Computed values

## Co4 Cu1 Sc5 in P4/mmm
PET-OMat-S (machine-learned potential) results
volume per atom: 15.6 Å^3/atom

## Ni1 V1 (110) surface in P4/mmm, 7.0 Å film
HSE06 results
density of states N(E) averaged over approximately EF ± 0.2 eV: 0.843 states/eV per atom

## pyrite-type SnN₂ (001) surface, 5.1 Å film
HSE12s results
remark: doubtful: it includes the strain energy of another functional's geometry
specific surface energy: 1.67 J m-2

## Ba2 Pt1 Si1 in Amm2
r2SCAN results
density of states N(E) averaged over approximately EF ± 0.4 eV: 0.574 states/eV per atom

## Ga1 La3 O1 (110) surface in C2/m, 12.4 Å film
LDA results
density of states N(E) averaged over approximately EF ± 0.2 eV: 0.952 states/eV per atom

## C4 Hf2 Ti3 in C2/m, Si_C (next to 1 Hf and 5 Ti), 1 in 12
r2SCAN+D3(BJ) results
remark: doubtful: it includes the strain energy of another functional's geometry
energy of substitution: 3.10 eV

## Ti5MnIr6 in P2/m, (001) surface, 19.8 Å film
PBEsol results
remark: not the ground state
electron work function: 4.48 eV

## Hf2Zn in I4/mmm, Zr substituting for Hf, 1 in 18
r2SCAN results
lattice parameter a: 3.234 angstrom
unit-cell parameter c: 11.23 angstrom
⟨dNN⟩ (dopant site, 12-fold coordination): 3.081 angstrom
ΔV/V (per-atom volumes): 0.257 %

## Ni3 Ru1 Si4 in R3, Vac_Si⁰ (next to 6 Ni, 1 Ru and 6 Si), 32-atom cell
HSE06 results
density of states N(E) averaged over approximately EF ± 0.4 eV: 0.222 states/eV per atom

## In3 Tm1 (111) surface in Pm-3m, 5.3 Å film
LDA results
density of states N(E) averaged over approximately EF ± 0.2 eV: 2.432 states/eV per atom
spin polarisation of the electronic states near the Fermi level: -73.03 %
largest on-site spin moment: 1.370 μ_B

## Ni1 O4 U1 in Imma, Ni_U⁰, 24-atom cell
r2SCAN+SOC results
theoretical electronic gap between occupied and empty levels: 0.000 eV

## Ta4Pd in Fmmm, (010) surface, 9.0 Å film
PBEsol results
electron work function: 4.70 eV

## Mo1 Pd2 Si3 (010) surface in Pmc2₁, 18.3 Å film
r2SCAN results
density of states N(E) averaged over approximately EF ± 0.2 eV: 0.354 states/eV per atom

## Au1 Bi2 Pt1 (11-20) surface in R-3m, 8.0 Å film
HLE17 results
density of states N(E) averaged over approximately EF ± 0.2 eV: 0.543 states/eV per atom

## La2Nb2O5S2 in I4/mmm
TM results
density of states N(E) averaged over approximately EF ± 0.4 eV: 0.376 states/eV per atom

## RaAg2SnSe4 in I222
HISS results
theoretical bandgap: 1.49 eV

## Sc1 Zn6 Zr2, (10-10)-cut slab, about 13 Å thick ({11-20} on the underlying hexagonal axes), with Mg for the outermost Zn
HISS results
electron work function: 3.96 eV

## silicon ditelluride (SiTe₂) in C2/c, In_Si, 1 in 12
BEEF-vdW results
remark: doubtful: it includes the strain energy of another functional's geometry
energy of substitution: 0.05 eV

## Ca2 Se4 Sr1 Y1 in P2/m, Ca_Se⁰ (next to 3 Ca, 2 Sr and 1 Y), 32-atom cell, from the pure elements
r2SCAN+D3(BJ) results
defect formation enthalpy ΔHf: 8.22 eV

## Mo1 Ru2 Si1 in P4/mmm, Vac_Mo⁰, 32-atom cell
PBEsol results
density of states N(E) averaged over approximately EF ± 0.4 eV: 0.619 states/eV per atom

## 4Hb-TaSe2 in P63/mmc, Ge substituting for Se (site 1 of 2), 1 in 24
r2SCAN results
remark: doubtful: it includes the strain energy of another functional's geometry
energy of substitution: 2.32 eV

## Au3 Ba1 Pt2 in P6/mmm
r2SCAN results
volume per atom: 21.0 Å^3/atom

## Cs4 H5 K1, (11-20)-cut slab, about 9 Å thick (on the ordered crystal's own axes)
PBEsol results
electron affinity: 0.83 eV

## In1 Mg2 Y3 (110) surface in P4/mmm, 10.6 Å film
AM05 results
theoretical bandgap: 0.00 eV